zinc-blende gallium monophosphide, In replacing Ga, neutral, 1e20 defects/cm³
functional: HSE06 (partly with r2SCAN force constants) + T-matrix and Boltzmann transport
remark: the same calculation in r2SCAN missed its lab check
mean phonon-defect scattering rate from the mass change alone (0.5 THz): 0.0038 ns⁻¹
mean phonon-defect scattering rate from the mass change alone (1 THz): 0.075 ns⁻¹
mean phonon-defect scattering rate from the mass change alone (1.5 THz): 0.57 ns⁻¹
mean phonon-defect scattering rate from the mass change alone (2 THz): 3.9 ns⁻¹
mean phonon-defect scattering rate from the mass change alone (3 THz): 30 ns⁻¹

wurtzite zinc monoxide (P6$_{3}$mc), Cd replacing Zn, neutral, 1e20 defects/cm³
functional: r2SCAN + T-matrix and Boltzmann transport
remark: this method missed its lab check; the longest shear waves are probably too slow
mean phonon-defect scattering rate from the mass change alone (0.5 THz): 0.0066 ns⁻¹
mean phonon-defect scattering rate from the mass change alone (1 THz): 0.11 ns⁻¹

baddeleyite-type hafnium(IV) oxide, Mo replacing Hf, charge +2, no free-carrier scattering, 1e20 defects/cm³
functional: PBEsol (partly with r2SCAN force constants) + T-matrix and Boltzmann transport
remark: the same calculation in r2SCAN missed its lab check on dopants that give free carriers; the host's anharmonic force constants fit less well than usual
mean phonon-defect scattering rate from the mass change alone (1.5 THz): 0.26 ns⁻¹
mean phonon-defect scattering rate from the mass change alone (2 THz): 0.87 ns⁻¹
mean phonon-defect scattering rate from the mass change alone (3 THz): 5.7 ns⁻¹
mean phonon-defect scattering rate from the mass change alone (4 THz): 24 ns⁻¹
mean phonon-defect scattering rate from the mass change alone (6 THz): 38 ns⁻¹
mean phonon-defect scattering rate from the mass change alone (8 THz): 45 ns⁻¹

zinc-blende indium monoarsenide, Ge replacing As, charge -1, no free-carrier scattering, 1e20 defects/cm³
functional: PBEsol (partly with r2SCAN force constants) + T-matrix and Boltzmann transport
remark: the same calculation in r2SCAN missed its lab check on dopants that give free carriers; the change in the bonds probably reaches beyond the atoms calculated; the host's gap nearly or wholly closes in this functional
mean phonon-defect scattering rate from the mass change alone (0.5 THz): 3.1e-05 ns⁻¹
mean phonon-defect scattering rate from the mass change alone (1 THz): 0.00092 ns⁻¹
mean phonon-defect scattering rate from the mass change alone (1.5 THz): 0.014 ns⁻¹
mean phonon-defect scattering rate from the mass change alone (2 THz): 0.0087 ns⁻¹

3C-carborundum, Hf replacing Si, neutral, 1e20 defects/cm³
functional: PBEsol (partly with r2SCAN force constants) + T-matrix and Boltzmann transport
remark: the same calculation in r2SCAN missed its lab check; from a small supercell, whose images affect the defect strongly
mean phonon-defect scattering rate from the mass change alone (2 THz): 3.5 ns⁻¹
mean phonon-defect scattering rate from the mass change alone (3 THz): 47 ns⁻¹
mean phonon-defect scattering rate from the mass change alone (4 THz): 660 ns⁻¹
mean phonon-defect scattering rate from the mass change alone (6 THz): 120 ns⁻¹
mean phonon-defect scattering rate from the mass change alone (8 THz): 66 ns⁻¹
mean phonon-defect scattering rate from the mass change alone (12 THz): 68 ns⁻¹

zinc-blende AlP (F-43m), Na on Al's site, charge -2, no free-carrier scattering, 1e20 defects/cm³
functional: PBEsol (partly with r2SCAN force constants) + T-matrix and Boltzmann transport
remark: the same calculation in r2SCAN missed its lab check on dopants that give free carriers
mean phonon-defect scattering rate from the mass change alone (1 THz): 0.00092 ns⁻¹
mean phonon-defect scattering rate from the mass change alone (1.5 THz): 0.0053 ns⁻¹
mean phonon-defect scattering rate from the mass change alone (2 THz): 0.020 ns⁻¹
mean phonon-defect scattering rate from the mass change alone (3 THz): 0.22 ns⁻¹
mean phonon-defect scattering rate from the mass change alone (4 THz): 1.2 ns⁻¹
mean phonon-defect scattering rate from the mass change alone (6 THz): 1.8 ns⁻¹

rutile SnO2 (P42/mnm), Ta on Sn's site, charge +1, no free-carrier scattering, 1e20 defects/cm³
functional: HSE06 (partly with r2SCAN force constants) + T-matrix and Boltzmann transport
remark: the same calculation in r2SCAN missed its lab check on dopants that give free carriers
mean phonon-defect scattering rate from the mass change alone (1.5 THz): 0.28 ns⁻¹
mean phonon-defect scattering rate from the mass change alone (2 THz): 1.2 ns⁻¹
mean phonon-defect scattering rate from the mass change alone (3 THz): 17 ns⁻¹
mean phonon-defect scattering rate from the mass change alone (4 THz): 18 ns⁻¹
mean phonon-defect scattering rate from the mass change alone (6 THz): 14 ns⁻¹
mean phonon-defect scattering rate from the mass change alone (8 THz): 10 ns⁻¹

bixbyite In2O3 (Ia-3), F on O's site, charge +1, no free-carrier scattering, 1e20 defects/cm³
functional: HSE06 (partly with r2SCAN force constants) + T-matrix and Boltzmann transport
remark: the same calculation in r2SCAN missed its lab check on dopants that give free carriers; the change in the bonds probably reaches beyond the atoms calculated
mean phonon-defect scattering rate from the mass change alone (0.5 THz): 9.8e-06 ns⁻¹
mean phonon-defect scattering rate from the mass change alone (1 THz): 0.00015 ns⁻¹
mean phonon-defect scattering rate from the mass change alone (1.5 THz): 0.00073 ns⁻¹
mean phonon-defect scattering rate from the mass change alone (2 THz): 0.0022 ns⁻¹
mean phonon-defect scattering rate from the mass change alone (3 THz): 0.0084 ns⁻¹
mean phonon-defect scattering rate from the mass change alone (4 THz): 0.010 ns⁻¹

wurtzite indium mononitride (P6$_{3}$mc), Mg replacing In, charge -1, no free-carrier scattering, 1e20 defects/cm³
functional: HSE06 (partly with r2SCAN force constants) + T-matrix and Boltzmann transport
remark: the same calculation in r2SCAN missed its lab check on dopants that give free carriers
mean phonon-defect scattering rate from the mass change alone (0.5 THz): 0.011 ns⁻¹
mean phonon-defect scattering rate from the mass change alone (1 THz): 0.16 ns⁻¹
mean phonon-defect scattering rate from the mass change alone (1.5 THz): 0.76 ns⁻¹
mean phonon-defect scattering rate from the mass change alone (2 THz): 2.2 ns⁻¹
mean phonon-defect scattering rate from the mass change alone (3 THz): 17 ns⁻¹
mean phonon-defect scattering rate from the mass change alone (4 THz): 44 ns⁻¹

sapphire (aluminum(III) oxide), As replacing O, charge -1, no free-carrier scattering, 1e20 defects/cm³
functional: r2SCAN + T-matrix and Boltzmann transport
remark: this method missed its lab check on dopants that give free carriers
mean phonon-defect scattering rate from the mass change alone (2 THz): 0.39 ns⁻¹
mean phonon-defect scattering rate from the mass change alone (3 THz): 2.7 ns⁻¹
mean phonon-defect scattering rate from the mass change alone (4 THz): 14 ns⁻¹
mean phonon-defect scattering rate from the mass change alone (6 THz): 130 ns⁻¹
mean phonon-defect scattering rate from the mass change alone (8 THz): 70 ns⁻¹
mean phonon-defect scattering rate from the mass change alone (12 THz): 30 ns⁻¹

β-Ga2O3 (C2/m), P on Ga's site, tetrahedral Ga site, charge +2, no free-carrier scattering, 1e20 defects/cm³
functional: r2SCAN + T-matrix and Boltzmann transport
remark: this method missed its lab check on dopants that give free carriers; the longest shear waves are probably too slow
mean phonon-defect scattering rate from the mass change alone (1 THz): 0.024 ns⁻¹

beta-Si3N4 (P63/m), As on N's site, 6h N site, neutral, As relaxed off the site, 1e20 defects/cm³
functional: HSE06 (partly with r2SCAN force constants) + T-matrix and Boltzmann transport
remark: the same calculation in r2SCAN missed its lab check; this method makes the pure crystal's conductivity far too high
mean phonon-defect scattering rate from the mass change alone (2 THz): 0.80 ns⁻¹
mean phonon-defect scattering rate from the mass change alone (3 THz): 11 ns⁻¹
mean phonon-defect scattering rate from the mass change alone (4 THz): 77 ns⁻¹
mean phonon-defect scattering rate from the mass change alone (6 THz): 110 ns⁻¹
mean phonon-defect scattering rate from the mass change alone (8 THz): 73 ns⁻¹
mean phonon-defect scattering rate from the mass change alone (12 THz): 58 ns⁻¹

ZnInGaO$_{4}$ (IGZO) (R3m), P replacing O, ordered model, (3 Ga + 1 Zn)-coordinated O site, charge -1, no free-carrier scattering, 1e20 defects/cm³
functional: r2SCAN + T-matrix and Boltzmann transport
remark: this method missed its lab check on dopants that give free carriers; the real, disordered material conducts heat much less well
mean phonon-defect scattering rate from the mass change alone (0.5 THz): 0.00026 ns⁻¹
mean phonon-defect scattering rate from the mass change alone (1 THz): 0.0041 ns⁻¹
mean phonon-defect scattering rate from the mass change alone (1.5 THz): 0.021 ns⁻¹
mean phonon-defect scattering rate from the mass change alone (2 THz): 0.059 ns⁻¹
mean phonon-defect scattering rate from the mass change alone (3 THz): 0.31 ns⁻¹
mean phonon-defect scattering rate from the mass change alone (4 THz): 1.2 ns⁻¹

bromellite (beryllium monoxide), Cr replacing Be, charge -1, 5 unpaired electrons, no free-carrier scattering, 1e20 defects/cm³
functional: HSE06 (partly with r2SCAN force constants) + T-matrix and Boltzmann transport
remark: the same calculation in r2SCAN missed its lab check on dopants that give free carriers; leaves out scattering by the defect's spin or reorientation
mean phonon-defect scattering rate from the mass change alone (3 THz): 1.5 ns⁻¹
mean phonon-defect scattering rate from the mass change alone (4 THz): 6.9 ns⁻¹
mean phonon-defect scattering rate from the mass change alone (6 THz): 130 ns⁻¹
mean phonon-defect scattering rate from the mass change alone (8 THz): 180 ns⁻¹
mean phonon-defect scattering rate from the mass change alone (12 THz): 53 ns⁻¹
mean phonon-defect scattering rate from the mass change alone (16 THz): 77 ns⁻¹

zinc-blende aluminium arsenide, Ge replacing As, charge -1, no free-carrier scattering, 1e20 defects/cm³
functional: HSE06 (partly with r2SCAN force constants) + T-matrix and Boltzmann transport
remark: the same calculation in r2SCAN missed its lab check on dopants that give free carriers; the change in the bonds probably reaches beyond the atoms calculated
mean phonon-defect scattering rate from the mass change alone (0.5 THz): 1.5e-05 ns⁻¹
mean phonon-defect scattering rate from the mass change alone (1 THz): 0.00027 ns⁻¹
mean phonon-defect scattering rate from the mass change alone (1.5 THz): 0.0017 ns⁻¹
mean phonon-defect scattering rate from the mass change alone (2 THz): 0.0077 ns⁻¹
mean phonon-defect scattering rate from the mass change alone (3 THz): 0.084 ns⁻¹
mean phonon-defect scattering rate from the mass change alone (4 THz): 0.093 ns⁻¹

wurtzite aluminium nitride, B replacing N, charge -2, no free-carrier scattering, 1e20 defects/cm³
functional: HSE06 (partly with r2SCAN force constants) + T-matrix and Boltzmann transport
remark: the same calculation in r2SCAN missed its lab check on dopants that give free carriers; the change in the bonds probably reaches beyond the atoms calculated
mean phonon-defect scattering rate from the mass change alone (2 THz): 0.0016 ns⁻¹
mean phonon-defect scattering rate from the mass change alone (3 THz): 0.0077 ns⁻¹
mean phonon-defect scattering rate from the mass change alone (4 THz): 0.024 ns⁻¹
mean phonon-defect scattering rate from the mass change alone (6 THz): 0.13 ns⁻¹
mean phonon-defect scattering rate from the mass change alone (8 THz): 0.62 ns⁻¹
mean phonon-defect scattering rate from the mass change alone (12 THz): 0.40 ns⁻¹

c-elemental silicon, Ir on a lattice site, neutral, 1 unpaired electron, 1e20 defects/cm³
functional: PBEsol (partly with r2SCAN force constants) + T-matrix and Boltzmann transport
remark: the same calculation in r2SCAN missed its lab check; leaves out scattering by the defect's spin or reorientation; rough, as its electronic state depends on the k-points
mean phonon-defect scattering rate from the mass change alone (1 THz): 1.6 ns⁻¹
mean phonon-defect scattering rate from the mass change alone (1.5 THz): 18 ns⁻¹
mean phonon-defect scattering rate from the mass change alone (2 THz): 330 ns⁻¹
mean phonon-defect scattering rate from the mass change alone (3 THz): 77 ns⁻¹
mean phonon-defect scattering rate from the mass change alone (4 THz): 50 ns⁻¹
mean phonon-defect scattering rate from the mass change alone (6 THz): 59 ns⁻¹

cubic diamond (carbon), Cd on a lattice site, charge +1, 3 unpaired electrons, no free-carrier scattering, 1e20 defects/cm³
functional: r2SCAN + T-matrix and Boltzmann transport
remark: this method missed its lab check on dopants that give free carriers; leaves out scattering by the defect's spin or reorientation
mean phonon-defect scattering rate from the mass change alone (4 THz): 5.3 ns⁻¹
mean phonon-defect scattering rate from the mass change alone (6 THz): 84 ns⁻¹
mean phonon-defect scattering rate from the mass change alone (8 THz): 930 ns⁻¹
mean phonon-defect scattering rate from the mass change alone (12 THz): 110 ns⁻¹
mean phonon-defect scattering rate from the mass change alone (16 THz): 61 ns⁻¹
mean phonon-defect scattering rate from the mass change alone (24 THz): 76 ns⁻¹

wurtzite gallium mononitride, Mn replacing Ga, neutral, 4 unpaired electrons, 1e20 defects/cm³
functional: PBEsol (partly with r2SCAN force constants) + T-matrix and Boltzmann transport
remark: the same calculation in r2SCAN missed its lab check; leaves out scattering by the defect's spin or reorientation; from a small supercell, whose images affect the defect strongly; sensitive to a small gap between the defect's levels
mean phonon-defect scattering rate from the mass change alone (1 THz): 0.0022 ns⁻¹
mean phonon-defect scattering rate from the mass change alone (1.5 THz): 0.011 ns⁻¹
mean phonon-defect scattering rate from the mass change alone (2 THz): 0.037 ns⁻¹
mean phonon-defect scattering rate from the mass change alone (3 THz): 0.22 ns⁻¹
mean phonon-defect scattering rate from the mass change alone (4 THz): 1.2 ns⁻¹
mean phonon-defect scattering rate from the mass change alone (6 THz): 7.1 ns⁻¹

rutile germanium(IV) oxide, N replacing O, neutral, 1 unpaired electron, 1e20 defects/cm³
functional: r2SCAN + T-matrix and Boltzmann transport
remark: this method missed its lab check; leaves out scattering by the defect's spin or reorientation
mean phonon-defect scattering rate from the mass change alone (1.5 THz): 0.00011 ns⁻¹
mean phonon-defect scattering rate from the mass change alone (2 THz): 0.00034 ns⁻¹
mean phonon-defect scattering rate from the mass change alone (3 THz): 0.0016 ns⁻¹
mean phonon-defect scattering rate from the mass change alone (4 THz): 0.0044 ns⁻¹
mean phonon-defect scattering rate from the mass change alone (6 THz): 0.034 ns⁻¹
mean phonon-defect scattering rate from the mass change alone (8 THz): 0.23 ns⁻¹

cubic boron monoarsenide, Ti replacing B, neutral, 1 unpaired electron, Ti relaxed off the site, like an interstitial beside a vacancy, 1e20 defects/cm³
functional: PBEsol (partly with r2SCAN force constants) + T-matrix and Boltzmann transport
remark: the same calculation in r2SCAN missed its lab check; leaves out scattering by the defect's spin or reorientation; rough, as its electronic state depends on the k-points; sensitive to a small gap between the defect's levels
mean phonon-defect scattering rate from the mass change alone (1.5 THz): 0.066 ns⁻¹
mean phonon-defect scattering rate from the mass change alone (2 THz): 0.23 ns⁻¹
mean phonon-defect scattering rate from the mass change alone (3 THz): 1.8 ns⁻¹
mean phonon-defect scattering rate from the mass change alone (4 THz): 12 ns⁻¹
mean phonon-defect scattering rate from the mass change alone (6 THz): 9.6 ns⁻¹
mean phonon-defect scattering rate from the mass change alone (8 THz): 3.4 ns⁻¹

c-boron nitride, Y replacing B, neutral, 1e20 defects/cm³
functional: HSE06 (partly with r2SCAN force constants) + T-matrix and Boltzmann transport
remark: the same calculation in r2SCAN missed its lab check; from a small supercell, whose images affect the defect strongly
mean phonon-defect scattering rate from the mass change alone (3 THz): 1.1 ns⁻¹
mean phonon-defect scattering rate from the mass change alone (4 THz): 4.8 ns⁻¹
mean phonon-defect scattering rate from the mass change alone (6 THz): 83 ns⁻¹
mean phonon-defect scattering rate from the mass change alone (8 THz): 630 ns⁻¹
mean phonon-defect scattering rate from the mass change alone (12 THz): 88 ns⁻¹
mean phonon-defect scattering rate from the mass change alone (16 THz): 62 ns⁻¹

zinc-blende Ge$_{0.5}$Si$_{0.5}$ (F$\bar{4}$3m), Ca replacing Si, ordered model, charge -2, Ca relaxed off the site, no free-carrier scattering, 1e20 defects/cm³
functional: HSE06 (partly with r2SCAN force constants) + T-matrix and Boltzmann transport
remark: the same calculation in r2SCAN missed its lab check on dopants that give free carriers; from a small supercell, whose images affect the defect strongly; the real, disordered material conducts heat much less well
mean phonon-defect scattering rate from the mass change alone (0.5 THz): 0.00026 ns⁻¹
mean phonon-defect scattering rate from the mass change alone (1 THz): 0.0044 ns⁻¹
mean phonon-defect scattering rate from the mass change alone (1.5 THz): 0.026 ns⁻¹
mean phonon-defect scattering rate from the mass change alone (2 THz): 0.11 ns⁻¹
mean phonon-defect scattering rate from the mass change alone (3 THz): 1.5 ns⁻¹
mean phonon-defect scattering rate from the mass change alone (4 THz): 1.3 ns⁻¹

zinc-blende BP (F-43m), Sn on B's site, charge +1, no free-carrier scattering, 1e20 defects/cm³
functional: PBEsol (partly with r2SCAN force constants) + T-matrix and Boltzmann transport
remark: the same calculation in r2SCAN missed its lab check on dopants that give free carriers; from a small supercell, whose images affect the defect strongly
mean phonon-defect scattering rate from the mass change alone (1.5 THz): 0.57 ns⁻¹
mean phonon-defect scattering rate from the mass change alone (2 THz): 2.2 ns⁻¹
mean phonon-defect scattering rate from the mass change alone (3 THz): 25 ns⁻¹
mean phonon-defect scattering rate from the mass change alone (4 THz): 360 ns⁻¹
mean phonon-defect scattering rate from the mass change alone (6 THz): 97 ns⁻¹
mean phonon-defect scattering rate from the mass change alone (8 THz): 70 ns⁻¹